- an O vacancy with added N near the interface of orthorhombic Hf0.5Zr0.5O2(100) on amorphous SiO2, 0.3 Å into the orthorhombic Hf0.5Zr0.5O2 from interface 1: HISS (remark: one site in one model; shallow levels aren't counted; the passivant doesn't stay bonded at the defect; includes a wider rearrangement of the stack; a more oxidized form may be more stable; its depth differs with its charge) stable charge with the Fermi level at the VBM of orthorhombic Hf0.5Zr0.5O2 5 e